Computed values

crystal, space group, system, theory, result
Sc6FeSe2(10-10) surface, "P-62m, #189", film 6.3 angstroms in thickness, PBEsol, workfunction 3.1 eV
TlInF3(110) surface, "C2/m, #12", film 16.7 angstroms in thickness, vdW-DF-cx, computed direct band gap 2.355 eV
Cu2Al3, P-3m1, -, LDA, DOS within ~0.4 eV of E_F 0.267 states/eV per atom
Sr4CaB3N6, "Im-3m, #229", -, MS-B86bl, DOS within ~0.4 eV of E_F 0.388 states/eV per atom